DFT results

crystal & space group & theory & remark & formation energy referenced to the P63/mmc phases of AlP and InP [meV/atom] \\
\hline
hexagonal Al1 In2 P3 & #182 & SCAN & doubtful: it includes the strain energy of another functional's geometry & 78.99 \\